DFT (LDA) predicts that a (100)-oriented Pt7Ti surface (#139) (3.9 Å film) (remark: doubtful) has a density of electronic states g(E) within roughly 0.2 eV on either side of the Fermi level of 1.242 states/eV per atom.
r2SCAN+SOC gives Ti4C3Bi (#166) a density of electronic states g(E) within roughly 0.2 eV on either side of the Fermi level of 0.674 states/eV per atom.